formula	symmetry	theory	result	experiment
Sc5Pb3	P63/mcm	r2SCAN	crystal density 7.24 g cm⁻³; decomposition energy (negative if stable) -71 meV per atom; atomization energy per atom 4.16 eV per atom; DOS at the Fermi level 0.56 per eV per atom	-
CrCo3	P-6m2	r2SCAN	crystal density 8.81 g cm⁻³; decomposition energy (negative if stable) 243 meV per atom; atomization energy per atom 4.17 eV per atom; DOS at the Fermi level 0.94 per eV per atom	-
GdMnSi	P4/nmm	r2SCAN	crystal density 6.74 g cm⁻³; decomposition energy (negative if stable) -37 meV per atom; atomization energy per atom 4.63 eV per atom; DOS at the Fermi level 0.37 per eV per atom	-
Mg3ZnSe4	I-42m	r2SCAN	crystal density 3.71 g cm⁻³; decomposition energy (negative if stable) 14 meV per atom; atomization energy per atom 3.39 eV per atom	-
Hf4MoIr3	I4/mmm	r2SCAN	crystal density 16.60 g cm⁻³; decomposition energy (negative if stable) 3 meV per atom; atomization energy per atom 7.47 eV per atom; DOS at the Fermi level 0.34 per eV per atom	-
BaCaGe	Pnma	r2SCAN	crystal density 4.15 g cm⁻³; decomposition energy (negative if stable) -37 meV per atom; atomization energy per atom 3.38 eV per atom	-
Tl2BaTe2	R-3m	r2SCAN+rVV10	crystal density 6.97 g cm⁻³; decomposition energy (negative if stable) 19 meV per atom; atomization energy per atom 3.42 eV per atom	-
TaCoGe	Pnma	r2SCAN	crystal density 12.56 g cm⁻³; decomposition energy (negative if stable) 111 meV per atom; atomization energy per atom 5.88 eV per atom; DOS at the Fermi level 0.22 per eV per atom	-
Sc4S3	Cmmm	r2SCAN	crystal density 3.41 g cm⁻³; decomposition energy (negative if stable) 11 meV per atom; DOS at the Fermi level 0.47 per eV per atom	-
Hg2CdTe3	Cc	r2SCAN+rVV10	crystal density 7.15 g cm⁻³; decomposition energy (negative if stable) 4 meV per atom; atomization energy per atom 2.00 eV per atom	-
MgHgTe2	R3m	r2SCAN	crystal density 5.77 g cm⁻³; decomposition energy (negative if stable) 11 meV per atom; atomization energy per atom 2.30 eV per atom	-
Ca2In2S5	P-3m1	optB86b-vdW	crystal density 3.47 g cm⁻³; decomposition energy (negative if stable) 34 meV per atom	-
BaY2Te4	Pnma	r2SCAN	crystal density 5.44 g cm⁻³; decomposition energy (negative if stable) -33 meV per atom; atomization energy per atom 4.62 eV per atom	-
In4SnS4	Pa-3	r2SCAN	crystal density 4.75 g cm⁻³; decomposition energy (negative if stable) -30 meV per atom; atomization energy per atom 3.40 eV per atom	In4SnS4 (cubic): density 4.981 g/cm³ (calculated from X-ray cell)
BaBiSe3	P212121	r2SCAN	crystal density 6.20 g cm⁻³; decomposition energy (negative if stable) -4 meV per atom; atomization energy per atom 3.59 eV per atom	-
Ti3Cu2O	P4132	r2SCAN	crystal density 6.32 g cm⁻³; decomposition energy (negative if stable) 38 meV per atom; atomization energy per atom 5.14 eV per atom; DOS at the Fermi level 0.67 per eV per atom	-